First-principles data

## amorphous SiO2–HfO2–Y2O3 (52.5 mol% SiO2, 35.8 mol% HfO2, 11.7 mol% Y2O3)
r2SCAN+rVV10 results
remark: a learned potential made the glass; this method failed its lab check; its conductivities tend to be low
Allen-Feldman thermal conductivity at 600 K: 0.786 W/(m·K)

## amorphous Al2O3–SiO2–Y2O3 (62.7 mol% Al2O3, 30.5 mol% SiO2, 6.8 mol% Y2O3)
r2SCAN+rVV10 results
remark: a learned potential made the glass
mass per unit volume: 3.21 g/cm³

## amorphous Si0.56Ca0.35Al0.09O1.27N0.22
r2SCAN with HSE06's shift results
remark: a learned potential made the glass
calculated Tauc gap energy E_T: 5.447 eV
refractive index at 633 nm: 1.682

## amorphous HfO2–Al2O3 (82.4 mol% HfO2, 17.6 mol% Al2O3)
r2SCAN+rVV10 results
remark: a learned potential made the glass
specific heat capacity in the harmonic approximation at 500 K: 0.383 J/g·K
specific heat capacity in the harmonic approximation at 600 K: 0.398 J/g·K

## amorphous Ge20As8Te72
r2SCAN+rVV10 results
remark: a learned potential made the glass
density (d): 5.428 g/cm³
Young modulus: 19.780 GPa
mean coordination number (MCN): 2.567
avg. bond length: 2.684 Å
formation energy per atom: 0.075 eV per atom

## amorphous Al2O3–MgO–SiO2 (33.3 mol% Al2O3, 38.7 mol% MgO, 28 mol% SiO2)
r2SCAN meta-GGA results
remark: a learned potential made the glass
static dielectric constant: 8.208

## amorphous H21Si79 (ρ = 2.302 g/cm³)
r2SCAN+rVV10 results
remark: a learned potential made the glass
minimum thermal conductivity κ_min at 300 K from the Cahill model: 1.1 W/(m·K)
Cahill-Pohl lower limit to the thermal conductivity at high T: 1.4 W/(m·K)
v_L: 7.53 km s⁻¹
transverse acoustic velocity: 4.23 km s⁻¹

## amorphous TiO2–Nb2O5–Ta2O5 (80.2 mol% TiO2, 16.2 mol% Nb2O5, 3.6 mol% Ta2O5)
r2SCAN+rVV10 results
remark: a learned potential made the glass; this method failed its lab check; its conductivities tend to be low
AF thermal conductivity at 300 K: 1.00 W/(m·K)
thermal diffusivity at 300 K: 0.410 mm²/s